First-principles data

Within r²SCAN, Y_Nb in B-Nb2O5 (x_Y = 8.33%) is found to have a length of lattice vector a of 12.87 Å, a b of 4.941 Å, a unit-cell parameter c of 5.655 Å, a mean dopant-site bond length (CN = 6) of 2.246 Å and a change in average atomic volume of 2.796 %.

Within r²SCAN, Se_P in LaNiP (P6_3/mmc) (on 1 of 12 sublattice sites) is found to have a length of lattice vector a of 4.021 Å, a unit-cell parameter c of 16.53 Å, a mean dopant-site bond length (CN = 3) of 2.443 Å and a change in average atomic volume of 0.607 %.